First-principles data

| compound | case | functional | remark | result |
|---|---|---|---|---|
| m-HfO2(-111), initially bare, θ(HCl) = 5.3 nm⁻² | surface area of 1.31 nm² per cell | r2SCAN+rVV10 | a rebuilt layer, which a real surface needn't reach; from a provisional projection | initial-state average ICOHP of the back bonds to O left unbroken, for surface Hf that gains 1 added Cl neighbors -4.42 eV; ICOHP_avg,after of retained Hf–O back bonds for surface Hf coordinated by 1 added Cl -4.54 eV |
| a-Al2O3 with surface OH (rearranged structure) after OH → Cl exchange at 0.9 sites/nm² | surface area of 1.11 nm² per cell | r2SCAN+rVV10 | from a provisional projection; one patch of a glass that a learned potential made | initial-state average ICOHP of the back bonds to O left unbroken, for surface Al that gains 1 added Cl neighbors -5.72 eV; ICOHP_avg,after of retained Al–O back bonds for surface Al coordinated by 1 added Cl -5.78 eV |
| otherwise clean, siloxane-terminated (0001) surface of α-quartz SiO2 at an adsorbed HCl coverage of 7.0 nm⁻² | surface area of 1.44 nm² per cell | r2SCAN+rVV10 | a rebuilt layer, which a real surface needn't reach; from a provisional projection | initial-state average ICOHP of the back bonds to O left unbroken, for surface Si that gains 1 added Cl neighbors -9.12 eV; ICOHP_avg,after of retained Si–O back bonds for surface Si coordinated by 1 added Cl -9.01 eV |
| initially bare a-InGaZnO4 with 7.7 HBr adsorbed per nm² | surface area of 1.16 nm² per cell | r2SCAN+rVV10 | a rebuilt layer, which a real surface needn't reach; from a provisional projection; one patch of a glass that a learned potential made | initial-state average ICOHP of the back bonds to O left unbroken, for surface Ga that gains 1 added Br neighbors -5.95 eV; ICOHP_avg,after of retained Ga–O back bonds for surface Ga coordinated by 1 added Br -5.31 eV |